Computed values

amorphous In-Ga-Zn-O (In:Ga:Zn = 3:2:1), Ga atom (bonded to 4 O; 2.65 Å from the defect) at interstitial H (charge -1; as H on metal; nearest metals In at 1.7 Å, In at 2.0 Å, Ga at 2.6 Å, Ga at 2.7 Å and Ga at 3.5 Å) / r2SCAN (remark: not checked against measurements; a learned potential made the glass; usually not the lowest form at this charge; without the cell's charged background, about 0.2 eV higher per unit of positive charge; with the core hole its sign may differ) / initial-state Ga 1s binding-energy shift (relative to its element's mean in the defect-free film) 0.33 eV / initial-state Ga 1s binding-energy shift (relative to the same atom without the defect) 0.16 eV
ring cleavage of surface-bound cyclo[CCCH2CHCCCHCH2] to give the open-chain species CCHCH2CCCH2CHC* on Rh(211) / rev-vdW-DF2 (remark: this method missed its lab check) / activation barrier from the adsorbed reactant 0.92 eV
3-layer stack of InSe in AbbA BccB AbbA stacking, stacking written from the bottom layer up, anion sites capitalized / LDA (remark: not checked against measurements; the LDA lacks long-range dispersion) / interlayer binding energy (per interface) 10.25 meV/Å²
amorphous In2O3, O atom (bonded to 4 In at 2.22 to 2.38 Å), undefected host, quenched structure no. 1 / r2SCAN with semicore states (remark: such values missed their lab check; a learned potential made the glass) / quadrupole coupling C_Q of ¹⁷O -2.23 MHz
clean (0001) surface of ruthenium, bis(ethylcyclopentadienyl)ruthenium adsorbed on a full inhibitor layer of isopropanol (bound by iPrOH → C3H7O* + ½ H2; 3.8 per nm²), less one molecule per cell,, 1.57 nm² supercell / optB88-vdW//r2SCAN+rVV10 (remark: not checked against measurements) / molecular adsorption energy (negative if bound) -0.73 eV
substrate-free Hf0.5Zr0.5O2 film 5 cation layers thick, cut parallel to the (101) plane of the tetragonal P42/nmc crystal, indexing cell: 3.6 × 3.6 × 5.2 Å, cation order: alternating Hf/Zr planes, NH3 coverage: 3 per 45 Å² cell on each face / r2SCAN+rVV10 (remark: not checked against measurements; it may have no barrier to the lower form; some molecules are loosely bound and turn easily; sensitive to the arrangement of H; only metastable; the k-mesh can miss a band edge) / electron affinity (from the bulk band edge, face with the higher vacuum level) 1.18 eV / electron affinity (from the bulk band edge, face with the lower vacuum level) 0.81 eV
amorphous silicon oxycarbide with 9% C and without H, containing one interstitial Zn atom, q = +1, midgap Fermi level, mean over the most stable site in each supercell / r2SCAN+rVV10 on r2SCAN geometries (remark: not checked against measurements; the glass is a bond-switching model) / solution energy (against bulk Zn) 2.00 eV / solution energy (against a free Zn atom) 0.31 eV
amorphous GaZnO_x (Ga/Zn = 2/1), Ga atom (bonded to 4 O; 3.02 Å from the defect) at an O vacancy (charge +2; the missing O was bonded to 2 Ga and 1 Zn; nearest metals Zn at 2.6 Å, Ga at 2.9 Å, Ga at 3.0 Å, Ga at 3.1 Å and Ga at 3.2 Å) / r2SCAN (remark: such values missed their lab check; a learned potential made the glass) / quadrupole coupling C_Q of ⁷¹Ga 22.6 MHz / field-gradient asymmetry η 0.59
polar orthorhombic (Pca21) Hf0.5Zr0.5O2 with Ti on 25% of the cation sites, stress-free, one quasi-random Hf12Zr12Ti8O64 cell, lowest unconstrained path found for polarization reversal in 32 formula units / PBEsol (remark: not checked against measurements; the saddle is unconfirmed) / switching barrier 15.3 meV per formula unit
Hf(NH)Br on the mixed hafnium/nitrogen-terminated HfN (100) surface / optB88-vdW//rev-vdW-DF2 (remark: the same calculation in rev-vdW-DF2 missed its lab check; the program warned about an electronic state) / formation energy (against Hf(s), HBr(g), NH3(g) and H2(g)) -3.70 eV
production of SiH3⁻ plus Zn(SiH3) by dissociative attachment of a free electron to vapor-phase Zn(SiH3)2 / PBE0-D3(BJ)//ωB97X-D3(BJ) (remark: not checked against measurements) / thermochemical threshold energy at 0 K 1.43 eV
amorphous In-Ga-Zn oxide (In:Ga:Zn = 5:1:3), O atom (bonded to 1 Ga and 3 Zn; 3.01 Å from the defect) at an O vacancy holding one H (charge +1; as H on metal; the missing O was bonded to 1 Ga and 2 Zn; nearest metals Ga at 1.9 Å, Zn at 2.0 Å, Zn at 2.3 Å, In at 3.0 Å and Ga at 3.4 Å) / r2SCAN (remark: such values missed their lab check; a learned potential made the glass) / quadrupole coupling C_Q of ¹⁷O -1.43 MHz / field-gradient asymmetry η 0.43
the reaction Al(Me-amd)(C2H5)2* → Al(C2H5)2* + Me-amd* on Al-terminated RuAl(100), Me-amd: N,N'-dimethylacetamidinate / harmonic transition-state theory on optB88-vdW//rev-vdW-DF2 (remark: the same calculation in rev-vdW-DF2 missed its lab check on barriers) / log10 of the forward rate constant in s⁻¹ (200 °C) 7.5 / log10 of the forward rate constant in s⁻¹ (300 °C) 8.5 / log10 of the forward rate constant in s⁻¹ (400 °C) 9.3 / log10 of the backward rate constant in s⁻¹ (300 °C, per site at unit coverages) 7.7 / log10 of the reaction probability per collision from the gas (300 °C) 0.0
amorphous InGaZnO4, O atom (bonded to 2 Ga and 1 Zn; 3.53 Å from the defect) at an O vacancy (charge 0; the missing O was bonded to 1 In and 3 Ga; nearest metals Ga at 1.8 Å, Ga at 2.3 Å, Ga at 2.3 Å, In at 2.4 Å and Ga at 3.6 Å) / LAK on r2SCAN geometries (remark: such values missed their lab check; a learned potential made the glass; it may ionize in a larger cell) / quadrupole coupling C_Q of ¹⁷O 5.10 MHz
gaseous Mo(iPrCp)⁺, triplet, rearranged, cation of: (isopropylcyclopentadienyl)molybdenum / r2SCAN-D4//ωB97X-D3(BJ) (remark: the singlet is spin-contaminated, so the true gap is probably about twice this) / electronic energy of the singlet relative to the triplet 0.38 eV
amorphous InZnO_x (In/Zn = 2/1), In atom (bonded to 5 O at 2.09 to 2.21 Å), undefected host, quenched structure no. 2 / r2SCAN (remark: such values missed their lab check, which had only other elements; a learned potential made the glass) / quadrupole coupling C_Q of ¹¹⁵In 316 MHz / field-gradient asymmetry η 0.22
IrAl (space group Pm-3m), S hopping between interstitial positions, in 1 bar H2S + 1 bar H2, dilute limit assumed, compound phases excluded / r2SCAN + harmonic transition-state theory (remark: not checked against measurements; the real crystal is probably full of vacancies, unlike this ideal one; the small cell strains the interstitial, raising its energy; the small cell strains the saddle, raising its energy) / log10 of the permeability in atoms/(m s) (100 °C) -86.5 / log10 of the permeability in atoms/(m s) (400 °C) -39.2 / log10 of the permeability in atoms/(m s) (800 °C) -17.2
atomic chlorine adsorbed on Al-terminated Al3Ta(110) / RPBE//rev-vdW-DF2 (remark: the same calculation in rev-vdW-DF2 missed its lab check on binding energies) / harmonic free energy of adsorption at 10 Pa (200 °C) -2.56 eV / harmonic free energy of adsorption at 10 Pa (300 °C) -2.36 eV / harmonic free energy of adsorption at 10 Pa (400 °C) -2.16 eV
TiN(100) (clean surface), reaction [C4H9O3P]H* + Ru(EtCp)2 → [C4H9O3P]Ru(EtCp)* + EtCpH (Ru(EtCp)2 = bis(ethylcyclopentadienyl)ruthenium) at a full inhibitor layer of butylphosphonic acid (bound by BuPO3H2 → PC4H10O3* + ½ H2; 5.6 per nm²), less one molecule per cell,, supercell area 1.78 nm², p_gas = 10 Pa / transition-state theory on r2SCAN+rVV10 (remark: not checked against measurements; from a constrained structure, not a true saddle; the final products' energy is unknown; with estimated vibrations) / log10 of the net rate per site in s⁻¹, ignoring competing reactions (150 °C) -73.0 / log10 of the net rate per site in s⁻¹, ignoring competing reactions (250 °C) -59.2 / log10 of the net rate per site in s⁻¹, ignoring competing reactions (350 °C) -49.8
hydroxylated monoclinic HfO2(-111), with 2.3 terminal OH and 2.3 bridging OH per nm², surface Hf atom (bonded to 6 O, and to O of the adsorbate; 1.6 Å below the adsorbate-free surface's top heavy atom) beside the adsorbed product of the step O-SiMe2(NMe2)* + H2O → O-SiMe2(OH)* + HNMe2 (earlier: SiMe2(NMe2)2 binds at O-H and loses NMe2 as HNMe2), coverage 0.76 per nm² / r2SCAN on r2SCAN+rVV10 geometries (remark: the product may have lower forms) / Bader charge of Hf (ground state) 2.68 e / Bader charge of Hf (with the core hole, counting its charge) 2.83 e
dissociative electron attachment to gas-phase BS yielding S⁻ and B / CCSD(T)//ωB97X-D3(BJ) (remark: not checked against measurements) / thermochemical threshold energy at 0 K 3.61 eV
α-calcium fluoride, Y_{Ca}, atoms exchanged with reservoirs of the pure elements / HSE06 (remark: a hybrid suits this metal reservoir poorly; not checked against measurements) / formation energy with Fermi level in mid gap -2.02 eV / most stable charge with Fermi level in mid gap 1 e / formation energy with Fermi level at valence band top (charge +1) -6.74 eV / formation energy with Fermi level at valence band top (charge 0) 2.10 eV
B4 zinc oxide, Cr hopping between interstitial positions, path: the lowest for long-range travel within one plane, charge +3 / r2SCAN (remark: the supercell may bias an open shell's anisotropy; not checked against measurements) / lowest principal value of the saddle's elastic dipole less the ground state's orientation average (positive if it expands the crystal) 2.6 eV / middle principal value of the saddle's elastic dipole less the ground state's orientation average (positive if it expands the crystal) 7.3 eV / highest principal value of the saddle's elastic dipole less the ground state's orientation average (positive if it expands the crystal) 9.4 eV
the gas-phase ion-pair formation e⁻ + BH2Et → BH2⁻ + C2H5⁺ + e⁻ / r2SCAN-D4//ωB97X-D3(BJ) (remark: not checked against measurements; a ground state's spin is unsure) / thermochemical threshold energy at 0 K 11.82 eV